DFT results

AlN(10$\bar{1}$0) slab with a single H adsorbed on every top-layer N and a single NH$_{2}$ on every top-layer Al, band of the N-H stretch of weakly hydrogen-bonded NH bonded to Al and Hf (one mode per cell) at the reacting site after the step N-H* + Hf(NMe2)4 → N-Hf(NMe2)3* + HNMe2, 0.9 nm² cell; r2SCAN+rVV10 (remark: noisy force constants; the product may have lower forms); Cartesian IFC between the bonded atoms in the bond direction: 38.2 eV/Å²